orthorhombic CuZn2InS4 (Pmn21) / r2SCAN / shear modulus 31 GPa / Young's modulus 82 GPa
U2ScNi9 (R3m), (02-21) surface / r2SCAN / surface energy 2.02 J/m²
monoclinic Ag3BiSe2S2 (C2) / r2SCAN+rVV10 / formation energy -0.07 eV per atom
LiNi2Cu3 (P4mm) / r2SCAN+rVV10 (remark: the magnetic order is undecided) / largest atomic moment 0.67 μB / magnetisation 0.21 T / size of the spin polarisation at Fermi level 44 % / lead of parallel spins over the best other order 2 meV per magnetic atom
eta2-CuAl (3 1 -3) (C2/m) / PBEsol / work function 4.64 eV
orthorhombic Dy2ThSi4 (Immm) / r2SCAN / volume 21.0 Å³ per atom
rhombohedral MgZr3Ni8 (02-21) (R3m), spin polarisation off / r2SCAN / surface energy 2.19 J/m²
rhombohedral Zn2ScSbO6 (0001) (R3) / r2SCAN (remark: may be polar) / surface energy 1.56 J/m²